DFT results

[PBE] Pb2WMoO8 (I-4), -1.5% biaxial strain in the (100) plane: unit-cell edge length c = 12.08 angstrom, D_calc = 7.382 g/cm3, average nearest-neighbor distance = 1.931 angstrom, minimum first-shell coordination distance d_min of W = 1.806 angstrom, d_max from W to its first coordination shell = 1.808 angstrom, (100) out-of-plane strain = 1.725 %; vs experiment: unstrained PbMo0.5W0.5O4 (alloy, tungstenian wulfenite (chillagite), I41/a): density = 7.5 g/cm³ (single crystal, natural mineral, specific gravity, W:Mo about 1:1)